## NaAlP (C2/m, monoclinic)
r²SCAN results
mean electron mass: 0.44 electron masses

## Tl2HgAuCl6 (C2/m, monoclinic)
r2SCAN+rVV10 results
mean electron mass: 5.30 electron masses

## Cs2U3ReO12 (R-3m, rhombohedral)
r2SCAN+U results
mean electron mass: 6.70 electron masses

## La2Pd2O7 (Fd-3m)
r²SCAN results
mean electron mass: 1.10 electron masses

## NaLuCl4 (Pbcn, orthorhombic)
r2SCAN+rVV10 results
mean electron mass: 2.10 electron masses

## KNaMoS4 (P21/m, monoclinic)
r2SCAN+rVV10 results
mean electron mass: 0.98 electron masses

## K2Tl2CdCl6 (C2/m, monoclinic)
r2SCAN+rVV10 results
mean electron mass: 0.58 electron masses

## CdSbCl (Ima2, orthorhombic)
r2SCAN+rVV10 results
mean electron mass: 0.23 electron masses

## Na3LaSc2Se6 (C2/m, monoclinic)
r2SCAN+rVV10 results
mean electron mass: 0.75 electron masses

## Na2HgI4 (Fd-3m)
r2SCAN+rVV10 results
mean electron mass: 0.25 electron masses

## CsK2AgO2 (I4/mmm, tetragonal)
r2SCAN+rVV10 results
mean electron mass: 0.80 electron masses

## Cs4ReO5 (I4)
r2SCAN+rVV10 results
mean electron mass: 5.50 electron masses

## NaRaBS3 (C2/m, monoclinic)
r²SCAN results
mean electron mass: 1.40 electron masses

## C11H6Li2N6O (Ima2, orthorhombic)
r2SCAN+rVV10 results
mean electron mass: 5.50 electron masses

## CsPaOBr4 (C2/m, monoclinic)
r2SCAN+rVV10 results
mean electron mass: 36.00 electron masses

## CsNa2PSe4 (I-42m, tetragonal)
r2SCAN+rVV10 results
mean electron mass: 0.74 electron masses

## zircosulfate (Zr(SO4)2·4H2O)
r2SCAN+rVV10 results
mean electron mass: 6.90 electron masses

## K2MgV2O7 (P42/mnm, tetragonal)
r²SCAN results
mean electron mass: 32.00 electron masses

## ZnIrNbO6 (P42nm, tetragonal)
r²SCAN results
mean electron mass: 3.80 electron masses

## TlSmSe2 (R-3m, rhombohedral)
r2SCAN+rVV10 results
mean electron mass: 0.71 electron masses

## ScSb3S6 (P21/m, monoclinic)
r2SCAN+rVV10 results
mean electron mass: 0.68 electron masses

## CaCl2·H2O (Pnma)
r2SCAN+rVV10 results
mean electron mass: 0.89 electron masses

## LiAgPtF6 (P-31c, trigonal)
r²SCAN results
mean electron mass: 4.70 electron masses

## Na3Pu2SbTe6 (C2/m, monoclinic)
r2SCAN+rVV10 results
mean electron mass: 14.00 electron masses